Calculated properties

| Crystal | Symmetry | System | Theory | Remark | Result | expt. |
|---|---|---|---|---|---|---|
| the gas-phase dissociative electron attachment e⁻ + Me2SO → CH3S(O)CH2⁻ + H | - | parent molecule: dimethyl sulfoxide | r²SCAN-D4//ωB97X-D3(BJ) | not checked against measurements | 0 K thermochemical limit for the reaction 2.64 eV | - |
| tetragonal lanthanum dicarbide | - | r2SCAN-optimized geometry | GGA-PBEsol | - | Sharvin conductance per unit area through the (001) plane 0.694 ×10¹⁵ S/m²; Sharvin conductance per unit area through the (100) plane 0.565 ×10¹⁵ S/m²; Sharvin conductance per unit area through the (110) plane 0.531 ×10¹⁵ S/m²; Sharvin conductance per unit area through the (101) plane 0.602 ×10¹⁵ S/m²; Sharvin conductance per unit area through the (111) plane 0.560 ×10¹⁵ S/m² | - |
| a 3-layer stack of GaS in AbbA BccB AbbA stacking | - | sites lettered from the bottom, anions in capitals | rev-vdW-DF2 | not checked against measurements | fixed lattice constant (a = a<sub>monolayer</sub>) 3.600 angstrom; binding energy per interface between layers 15.86 meV/Å^2; electrostatic potential of the top vacuum region relative to the bottom one 0.0 mV; out-of-plane polarization P_2D (positive upward) 0.000 pC/m | - |
| the product complex of the gas-phase silylation Cu(iPr-amd) + Si2H6 → Cu(SiH3) + SiH3N(C(CH3)(NCH(CH3)2))(CH(CH3)2) | - | singlet; iPr-amd: N,N'-diisopropylacetamidinate | r²SCAN-D4//ωB97X-D3(BJ) | not checked against measurements | ΔH(298 K) relative to separated reactants -189.0 kJ/mol | - |
| polar orthorhombic (Pca21) HfO2 with Cd on 3.12% of the cation sites and compensating vacancies on 1.56% of the O sites | - | stress-free, one quasi-random Hf31CdO63 cell | r²SCAN | not checked against measurements | mean electronic dielectric constant 4.68 | - |
| A15 Mo3Sn | Pm-3n | - | RPBE | - | a-axis lattice constant 5.1439 angstrom | a = 5.094 Å (A15) |
| amorphous InGaZnO4 of low density (5.24 g/cm³) | - | O atom (bonded to 1 In, 2 Ga and 1 Zn; 3.18 Å from the defect) at interstitial H (charge -1; as a hydroxyl; nearest metals Ga at 2.4 Å, Zn at 2.8 Å, In at 2.9 Å, Ga at 3.0 Å and Ga at 3.2 Å) | HSE06 on r²SCAN geometries | such values missed their lab check; a learned potential made the glass; it may ionize in a larger cell; metals trap two of the electrons, and in HSE06 such forms are almost never as stable as charge +1; includes a lasting rearrangement of the glass | nuclear quadrupole coupling constant C_Q of ¹⁷O -1.78 MHz | - |
| α-quartz SiO2 | P3221 | F on O's site, charge -1 | r²SCAN | such values missed their lab check; the frozen core may make Si's shifts 10 to 20% too large | initial-state Si 2p core-level shift ΔE<sub>B</sub> with respect to the perfect crystal for the atom at 1.2 Å from the defect centre -1.37 eV; initial-state Si 2p core-level shift ΔE<sub>B</sub> with respect to the perfect crystal for the atom at 2.0 Å from the defect centre -1.56 eV; initial-state Si 2p core-level shift ΔE<sub>B</sub> with respect to the perfect crystal for the atom at 3.1 Å from the defect centre -1.02 eV; initial-state Si 2p core-level shift ΔE<sub>B</sub> with respect to the perfect crystal for the atom at 3.2 Å from the defect centre -0.75 eV; initial-state Si 2p core-level shift ΔE<sub>B</sub> with respect to the perfect crystal for the atom at 3.5 Å from the defect centre -0.66 eV; initial-state Si 2p core-level shift ΔE<sub>B</sub> with respect to the perfect crystal for the atom at 4.2 Å from the defect centre -1.08 eV | - |
| polar orthorhombic (Pca21) ZrO2 with Y on 6.25% of the cation sites and Nb on 6.25% of the cation sites | - | stress-free, one quasi-random Zr28Y2Nb2O64 cell, uniform polarization reversal through the tetragonal structure | r²SCAN | not checked against measurements | energy of the polarization-reversed state with respect to the starting state, for a fixed dopant arrangement -3.1 meV per formula unit; ½ΔP on switching, c-axis component 50.8 μC/cm2 | - |
| aqueous Si-Si cleavage reaction between HF and the Si(SiH<sub>3</sub>)<sub>3</sub>-SiH<sub>3</sub> cluster model of silicon | - | associative pathway, 3 additional explicit waters, etchant concentration 1 mol/L | PBE0-D3(BJ)/SMD//B3LYP-D4 | this method missed its lab check | Δ‡G at 25 °C (greatest increase from the reactants or any preceding local minimum) 147.4 kJ/mol; log₁₀(k<sub>TST</sub>/s⁻¹) per bond (25 °C, [etchant] = 1 M) -13.0 | - |
| HCl on the pristine TiO<sub>2</sub>-terminated (001) surface of tetragonal SrTiO<sub>3</sub> | - | coverage 0.83 per nm², reacted: split into Cl (on Ti) and H (on O), 1 Cl-H bond opened | ωB97M-V//r²SCAN+rVV10 | not checked against measurements; the real surface's reconstruction is left out; other products may be lower | reactive adsorption energy from the gas (negative if exothermic) -1.96 eV | - |
| tetragonal TiTaN<sub>2</sub> | I4<sub>1</sub>/amd | nickel diffusing by the vacancy mechanism, ordered compound, not a random alloy, X_N–V_N pair (X = migrating atom) | PBEsol on r²SCAN geometries | the same calculation in r2SCAN missed its lab check | E<sub>a</sub> for diffusion at constant c<sub>v</sub> 2.20 eV | - |
| substrate-free HfO<sub>2</sub> film with a thickness of 5 cation layers, cut parallel to the (111) plane of the polar Pca21 crystal | - | polar axis c, with 1 × (O²⁻ added on the positive face and O²⁻ taken off on the negative face) per 45 Å² cell | r²SCAN+rVV10 | not checked against measurements | (d_1,2 − d<sub>bulk</sub>)/d<sub>bulk</sub> for cation planes numbered from the +P face 1.5 %; (d_2,3 − d<sub>bulk</sub>)/d<sub>bulk</sub> for cation planes numbered from the +P face -2.2 %; (d_3,4 − d<sub>bulk</sub>)/d<sub>bulk</sub> for cation planes numbered from the +P face -0.8 %; (d_4,5 − d<sub>bulk</sub>)/d<sub>bulk</sub> for cation planes numbered from the +P face -0.6 % | - |
| NH<sub>2</sub> adsorbed on the Ru(0001) surface with 1.9 preadsorbed acetylacetonate ligands per nm² | - | 1.59 nm² cell, acac: acetylacetonate | rev-vdW-DF2 | - | minimum adsorbate–surface N–Ru distance 2.11 angstrom; r<sub>max</sub>(N–H), adsorbate-internal bonds 1.03 angstrom | - |
| single Ti adatom on freestanding single-layer h-BN with an B-centred tetravacancy (central B and its three neighbours removed) | - | in its adsorbed configuration | r²SCAN+rVV10 | - | Bader charge of Ti 1.12 e; Hirshfeld spin moment of Ti 1.75 μ_B; total magnetization 2 μ_B; shortest Ti–B distance d<sub>min</sub> 2.35 angstrom | - |
| bare rutile GeO2(110) | - | etch step HCl(g) → Cl (on 1 Ge) + H (on 1 O) (HCl splitting its H-Cl bond, starting over Ge and O), 1.07 nm² cell | HSE06-D3(BJ)//r²SCAN+rVV10 | not checked against measurements; sensitive to the slab's thickness | product energy relative to the separated reactants -1.84 eV | - |
| gaseous Se(CF3)Cl | - | name: chloro(trifluoromethyl)selenium | binary-encounter-Bethe (BEB) theory on Hartree-Fock orbitals with an ωB97M-V threshold | not checked against measurements | electron-impact ionization rate constant (Maxwellian EEDF, T<sub>e</sub> = 2 eV) 2e-16 m³/s; electron-impact ionization rate constant (Maxwellian EEDF, T<sub>e</sub> = 3 eV) 1.6e-15 m³/s; electron-impact ionization rate constant (Maxwellian EEDF, T<sub>e</sub> = 5 eV) 1.1e-14 m³/s; electron-impact ionization rate constant (Maxwellian EEDF, T<sub>e</sub> = 10 eV) 6.1e-14 m³/s | - |
| orthorhombic La<sub>3</sub>Pd<sub>4</sub>Zn<sub>4</sub> | Immm | crystal structure from r²SCAN, cell edges a, b, c in order of increasing length | HSE06 + Boltzmann transport with a constant relaxation time | the same calculation in r2SCAN missed its lab check on Hall coefficients for a constant mean free path | ordinary Hall coefficient R<sub>0</sub> at 295 K in a weak field parallel to a (negative for electron-like carriers) -2.64 ×10⁻¹⁰ m³/C; ordinary Hall coefficient for B ∥ b and ω<sub>cτ</sub> ≪ 1 at 295 K (R<sub>H</sub> < 0 for electrons) 0.627 ×10⁻¹⁰ m³/C; ordinary weak-field Hall coefficient at 295 K with the field along the c axis (negative for electron-like carriers) -0.763 ×10⁻¹⁰ m³/C; orientation-averaged normal Hall coefficient at 295 K (low field, negative for n-type conduction) -0.926 ×10⁻¹⁰ m³/C | - |
| amorphous phase of In-Ga-Zn-O with 1:3:6 cation stoichiometry | - | Ga atom (neighbours O at 1.82, 1.83, 1.84 and 1.86 Å; nearest metal Zn at 2.91 Å; 2.6 Å from the defect) at interstitial H (charge 0; as H on metal; nearest metals Zn at 1.7 Å, In at 2.3 Å, Zn at 2.5 Å, Ga at 2.6 Å and Ga at 3.2 Å) | HSE06 on r²SCAN geometries | a learned potential made the glass; the structure isn't a minimum in HSE06; this method's Ga and In couplings were 30 to 70% too small in two measured radicals; the isotropic part lacks core polarization; this form is never the stable one in HSE06 | isotropic hyperfine coupling a<sub>iso</sub> of gallium-69 -23.3 MHz; principal value of A(⁶⁹Ga) with the smallest magnitude -22.6 MHz; intermediate-magnitude principal value of the ⁶⁹Ga hyperfine tensor -23.3 MHz; largest-magnitude ⁶⁹Ga A-tensor principal component -23.9 MHz | - |
| 3C-SiC:B (F-43m, [B] = 1.8×10²¹ cm⁻³, 3.7% of Si sites) | - | periodic neutral impurities, r2SCAN lattice of the undoped host | r²SCAN | not checked against measurements | direction-averaged linear strain of the lattice at zero stress -0.368 %; linear lattice strain per unit dopant concentration -2.05 Å^3; theoretical strain-only band gap change ΔE<sub>g</sub> on doping -0.007 eV | - |
| H-terminated Si(111) with one H per top-layer Si atom | - | etch step (*Si)SiBr3 → *SiBr + SiBr2(g) (SiBr2 leaving), surface unit cell of 1.15 nm² | RPBE//r²SCAN+rVV10 | r2SCAN+rVV10 missed its lab check on barriers | activation barrier 1.49 eV; transition-state energy relative to the adsorbed products 0.56 eV; overall activation energy with desorption included, taken as the largest climb from any state to a later one 1.49 eV | - |
| clean NiAl(110) | - | Si atom (bonded to 4 O, and to Ni of the surface) of intact adsorbed Si(OEt)4, coverage = 1.08/nm2 | RPBE ΔSCF on r²SCAN+rVV10 geometries | its lab check passed, but had no case like this; partly dissociated, with a bond stretched by over 18% | Si 2p3/2 binding energy (referenced to the Fermi level, calibrated to one measured line) 101.65 eV | - |
| C49 titanium disilicide | Cmcm | crystal structure from r2SCAN, cell edges a, c, b in order of increasing length | LAK + Boltzmann transport with a constant relaxation time | the same calculation in r2SCAN missed its lab check on Hall coefficients for a constant mean free path; a component's sign depends on the scattering that is assumed; so anisotropic that a polycrystal's value can lie far from the mean | ordinary Hall coefficient R<sub>0</sub> at 295 K in a weak field parallel to a (negative for electron-like carriers) -13.5 ×10⁻¹⁰ m³/C; ordinary Hall coefficient for B ∥ b and ω<sub>cτ</sub> ≪ 1 at 295 K (R<sub>H</sub> < 0 for electrons) -1.22 ×10⁻¹⁰ m³/C; ordinary weak-field Hall coefficient at 295 K with the field along the c axis (negative for electron-like carriers) -4.10 ×10⁻¹⁰ m³/C; orientation-averaged normal Hall coefficient at 295 K (low field, negative for n-type conduction) -6.29 ×10⁻¹⁰ m³/C | - |
| gaseous RuH(CO) | - | name: carbonylhydridoruthenium | CCSD(T)//ωB97X-D3(BJ) | not checked against measurements; a ground state's spin is unsure | adiabatic electron affinity EA_ad 1.12 eV; anion vertical detachment energy 1.96 eV | - |
| hexagonal silicon carbide | P6<sub>3</sub>mc | In_Si at the (4,4) quadruple Shockley stacking fault (4SSF) on (0001), 4H stacking, Zhdanov indices ordered towards the Si face, total charge -1 e | HSE06 on r²SCAN geometries (VASP) | not checked against measurements; uncertain by about 0.01 eV from the potential step across the fault | segregation energy (on the site nearest the fault plane, negative if bound, from the bulk's hexagonal site, from the side of the polar fault on which the guest's energy is lower) 0.124 eV | - |
| fluorinated α-Al<sub>2</sub>O<sub>3</sub>(0001) with 15.3 F/nm² | - | top Al atom (originally bonded to 3 O and 3 F) carrying 2 hfac (the surface has 2 F fewer), surface unit cell of 1.37 nm² | r²SCAN+rVV10 | - | Bader charge of the Al atom 2.62 e; net Bader charge of all ligands -1.70 e; outward relaxation of the Al atom 2.77 angstrom; length of the shortest bond between Al and a surface atom 1.73 angstrom; remaining surface coordination of the Al atom, ligands excluded 1 | - |
| clean (110) surface of molybdenum | - | intact adsorbed pyridine, coverage = 0.89/nm2 | r²SCAN on r²SCAN+rVV10 geometries | - | surface work function in the presence of the adsorbate 4.06 eV | - |
| gaseous tetrachlorooxomolybdenum (MoOCl4) | - | O atom (bonded to Mo), isolated molecule | HSE06 ΔSCF on r²SCAN+rVV10 geometries | its lab check passed, but lacked some of these elements | O 1s ionization potential (IP, relative to vacuum, aligned to one experimental line) 539.22 eV; O 1s binding energy shift relative to O bonded to 2 H in gas-phase H<sub>2</sub>O -0.68 eV | - |
| bare RuAl(110) following iodine adsorption, 1.0 × 10¹⁴ cm⁻² I added | - | reaction I(g) → I(surface), surface unit cell of 1.00 nm² | rev-vdW-DF2//r²SCAN+rVV10 | r2SCAN+rVV10 missed its lab check; its electronic state is in doubt; r2SCAN+rVV10's magnetism here may be an artefact | coverage-averaged reaction energy, 0 → this coverage -3.25 eV | - |
| NH<sub>3</sub>/hydroxylated m-ZrO<sub>2</sub>(001), bridging OH density 7.5 nm⁻² | - | molecular adsorption, coverage 0.93 nm⁻² | ωB97M-V//r²SCAN+rVV10 | not checked against measurements | electronic adsorption energy ΔE<sub>ads</sub>, exothermic negative -1.10 eV | - |
| polar orthorhombic Hf<sub>0.5</sub>Zr<sub>0.5</sub>O<sub>2</sub> (space group 29) with cation-site Al at 6.25% and compensating O vacancies on 1.56% of the O sublattice | - | single-domain (001) epitaxial film at -2% in-plane biaxial strain, single Hf<sub>15</sub>Zr<sub>15</sub>Al<sub>2</sub>O<sub>63</sub> SQS, 1 ∥ long axis, 3 ∥ polarization defined relative to the fluorite phase | LDA | not checked against measurements | effective piezoelectric coefficient d<sub>33</sub>,f of a clamped film along the film normal -1.36 pm/V | - |
| isolated O⁰–Ne⁰ atom pair | - | ΔE = E<sub>pair</sub> − ΣE_atom, lowest electronic state identified | scalar-relativistic CCSD(T) | not checked against measurements | interatomic potential energy U(r) at r = 1.3 Å 4.906 eV; interatomic potential energy U(r) at r = 1.4 Å 3.887 eV; interatomic potential energy U(r) at r = 1.5 Å 3.262 eV; interatomic potential energy U(r) at r = 1.6 Å 2.138 eV; interatomic potential energy U(r) at r = 1.8 Å 0.904 eV; interatomic potential energy U(r) at r = 2 Å 0.369 eV | - |